Calculations on the (011) surface of Ba3Al2Si2 in Immm (ending in Ba over Ba and Si) with r2SCAN meta-GGA yield a work function of 2.46 eV.

With r2SCAN meta-GGA, we obtain for the intermetallic TiW (011) surface in Amm2, orthorhombic (top layer half a plane of Ti, then Ti and 2 W) a work function of 3.35 eV.

With r2SCAN meta-GGA, we obtain for a (11-20)-oriented surface of Yb3AuIn3Ge2 (ytterbium gold indium germanide) in P-62m, hexagonal (top layer 2 In, then AuGe2) a work function of 4.13 eV.

Calculations on a (10-11)-oriented surface of Zr5MnSb3 (zirconium manganese antimonide) in P-62m, hexagonal (top layer Zr, then Mn) with r2SCAN meta-GGA yield a work function of 3.63 eV.

With r2SCAN meta-GGA, we obtain for the (101) surface of Ba6Fe8S15 in I4/m (ending in Fe over 3 S) a work function of 4.77 eV.

With r2SCAN meta-GGA, we obtain for a (001)-oriented surface of TiNbN2 (titanium niobium nitride) in P4/mmm, tetragonal (top layer TiN, then NbN) a work function of 3.07 eV.

Calculations on the alpha-Pt2Si (001) surface (top layer half a plane of Si, then 2 Pt) with r2SCAN meta-GGA yield a work function of 5.07 eV. As measured, Pt2Si (I4/mmm) has a work function of 5.6 eV.

With r2SCAN meta-GGA, we obtain for the intermetallic La5Ru3Al2 (211) surface in I2_13, cubic (top layer La, then LaAl) a work function of 2.83 eV.

With r2SCAN meta-GGA, we obtain for the intermetallic Zr6NiBi2 (11-20) surface in P-62m, hexagonal (top layer 2 Zr, then NiBi2) a work function of 3.25 eV.

Calculations on a (110)-oriented surface of Sr4Ir6O19 (strontium iridium oxide) in I23, cubic (top layer O (out of SrO2), then Ir) with r2SCAN meta-GGA yield a work function of 5.17 eV.

Calculations on the intermetallic Ti3Ni4 (10-11) surface in R-3, rhombohedral (top layer Ni, then Ti2Ni) with r2SCAN meta-GGA yield a work function of 4.26 eV.

With r2SCAN meta-GGA, we obtain for the P3-type NaVS2 (0001) surface (top layer half a plane of Na, then S) a work function of 1.39 eV.